Calculated properties

α-quartz GeO2 [P3121], Al on Ge's site, net spin 1 μB at charge 0 and 0 μB at charge -1 / DD-r²SCAN / mass-weighted lattice relaxation ΔQ between the 0 and -1 charge states 2.76 amu^½ Å / maximum displacement of any atom between the q = 0 and q = -1 geometries 0.19 angstrom
a Ge vacancy near the interface of Al2O3 on Ge(001), 0.6 Å into the Ge from interface 1, the upper (001) face of Ge against Al2O3, at a site bonded to 2 Ge + 2 O, Fermi level at the VBM of Ge, against Ge / HSE06 (remark: one site in one model; the defect moves or rebonds away from this site; its rebonding leaves an atom further out short of a bond; not converged with the cell's size; not checked against measurements) / formation energy for a defect charge of -3 3.05 eV / formation energy for a defect charge of -4 3.46 eV
GaN(0001) at θ(F) = 0.75 ML with respect to top-layer Ga, etch step *GaF + *N + HF(g) + H2O(g) → *GaF-F + *N-H + H2O(g), where F is shared with Ga (HF splitting its H-F bond over GaF and N, with H2O as the proton's relay), N site, starting N-Ga bonds (Å): 1.95, 1.97, 1.98, 1.99, cell 1.05 nm² / r²SCAN+rVV10 (remark: not checked against measurements; other bonds change too; the polar slab has an unscreened field; the product isn't quite the equation's) / reaction energy to the adsorbed products, referenced to the separated reactants, excluding desorption -2.35 eV
Si2H6* → 2 SiH3* on Si-terminated TaSi2(10-12) with 15.7 nm⁻² of preadsorbed F, supercell area of 1.53 nm² / harmonic transition-state theory on RPBE//rev-vdW-DF2 (remark: the layer has a lower arrangement that the search missed; the barrier may be too high, as the path starts above the reactants' lowest state; the surface itself rearranges; counts from the reactant's rearranged layer; the top may be too high, as its layer is in a higher form than the reactant's; the search may have missed a lower arrangement of the layer; may include a further rebuilding of the surface; a lower path, on which other bonds change too, may exist) / log10(s_r) at 300 °C, with s_r the reactive sticking coefficient without blocking by the layer -26.8